Computed values

We ran revPBE on cubic TiSiO4 (space group F-43m) (remark: doubtful) and found that its hole effective mass mh* harmonically averaged over directions is 1.558 m₀.